Computed values

baddeleyite (O$_{2}$Zr), Zr-site vanadium, charge -2, spin 3/2, about C1 symmetry, nucleus: O with 2 Zr at 1.97 to 2.09 Å and 1 V at 2.05 Å, 2.05 Å from the atom with the most spin / r²SCAN on HSE06 geometries (remark: in a test radical the isotropic part was over 25% off the all-electron value) / Fermi contact hyperfine coupling a$_{iso}$ of ¹⁷O: 1.45 MHz / axial component of the ¹⁷O hyperfine tensor, (A∥ − A$_{iso}$)/2: -0.76 MHz
m-HfO$_{2}$, Hf-site Sc complexed with Hf-site Si, charge -2, spin 1/2, about C1 symmetry, nucleus: O with 1 Si at 1.66 Å, 1 Hf at 2.07 Å and 1 Sc at 2.19 Å, 1.66 Å from the atom with the most spin / HSE06 / Fermi contact hyperfine coupling a$_{iso}$ of ¹⁷O: -50.4 MHz / axial component of the ¹⁷O hyperfine tensor, (A∥ − A$_{iso}$)/2: -9.36 MHz / ¹⁷O nuclear quadrupole coupling e²Qq/h: -3.15 MHz / nuclear quadrupole coupling asymmetry η: 0.30 / net unpaired spin inside the atomic Voronoi polyhedron: 0.055 electrons / atomic s spin population ρ$_{s}$ (PAW sphere): 0.006 electrons
HfZrO4 (space group Pc), Ag on Hf's site, polar orthorhombic phase, Hf and Zr in alternate (001) planes, charge -2, spin 1/2, about C1 symmetry, nucleus: O with 2 Zr at 2.11 to 2.29 Å and 2 Hf at 2.15 to 2.24 Å, 4.5 Å from the atom with the most spin / DD-PBE0 on HSE06 geometries / Fermi contact hyperfine coupling a$_{iso}$ of ¹⁷O: -3.71 MHz / axial component of the ¹⁷O hyperfine tensor, (A∥ − A$_{iso}$)/2: -1.92 MHz / ¹⁷O nuclear quadrupole coupling e²Qq/h: -1.52 MHz / net unpaired spin inside the atomic Voronoi polyhedron: 0.011 electrons
α-Al2O3 (space group R-3c), Zn on Al's site next to interstitial H, charge -1, spin 1/2, about C3 symmetry, nucleus: O with 4 Al at 1.82 to 2.03 Å, 4.27 Å from the atom with the most spin, mean of 3 alike / r²SCAN on HSE06 geometries (remark: this charge is never the stable one; in a test radical the isotropic part was over 25% off the all-electron value) / Fermi contact hyperfine coupling a$_{iso}$ of ¹⁷O: -2.44 MHz / axial component of the ¹⁷O hyperfine tensor, (A∥ − A$_{iso}$)/2: -0.49 MHz
hafnon (HfO$_{4}$Si), Si antisite on the Hf site complexed with Hf-site Ti, charge +1, spin 1/2, about C1 symmetry, nucleus: O with 1 Si at 1.56 Å and 1 Hf at 2.01 Å, 2.63 Å from the atom with the most spin / r²SCAN on HSE06 geometries (remark: in a test radical the isotropic part was over 25% off the all-electron value) / Fermi contact hyperfine coupling a$_{iso}$ of ¹⁷O: -9.47 MHz / axial component of the ¹⁷O hyperfine tensor, (A∥ − A$_{iso}$)/2: -12.7 MHz
low quartz (O$_{2}$Si), Si-site Al complexed with interstitial Na, charge -1, spin 1/2, about C1 symmetry, nucleus: O with 2 Si at 1.59 to 1.71 Å, 1.71 Å from the atom with the most spin / HSE06 (remark: this charge is never the stable one) / Fermi contact hyperfine coupling a$_{iso}$ of ¹⁷O: -147 MHz / axial component of the ¹⁷O hyperfine tensor, (A∥ − A$_{iso}$)/2: -14.8 MHz / ¹⁷O nuclear quadrupole coupling e²Qq/h: -4.32 MHz / nuclear quadrupole coupling asymmetry η: 0.71 / net unpaired spin inside the atomic Voronoi polyhedron: 0.116 electrons / atomic s spin population ρ$_{s}$ (PAW sphere): 0.016 electrons
MgO, Mg-site Al complexed with a Mg-site vacancy, charge 0, spin 1/2, about Cs symmetry, nucleus: O with 5 Mg at 2.00 to 2.07 Å, 3.05 Å from the atom with the most spin, mean of 2 alike / PBEsol on HSE06 geometries (remark: HSE06, which gave the structure, may spread the hole too far; its structure isn't quite that of the measured centre) / Fermi contact hyperfine coupling a$_{iso}$ of ¹⁷O: -2.87 MHz / axial component of the ¹⁷O hyperfine tensor, (A∥ − A$_{iso}$)/2: -10.8 MHz / ¹⁷O nuclear quadrupole coupling e²Qq/h: 0.88 MHz / net unpaired spin inside the atomic Voronoi polyhedron: 0.071 electrons
rutile TiO2 (space group P42/mnm), Pd on Ti's site, charge +1, spin 1/2, about C1 symmetry, nucleus: O with 2 Ti at 1.93 to 1.97 Å and 1 Pd at 1.96 Å, 3.89 Å from the atom with the most spin / r²SCAN on HSE06 geometries (remark: a lower, rearranged state exists; in a test radical the isotropic part was over 25% off the all-electron value) / Fermi contact hyperfine coupling a$_{iso}$ of ¹⁷O: -2.87 MHz / axial component of the ¹⁷O hyperfine tensor, (A∥ − A$_{iso}$)/2: -9.98 MHz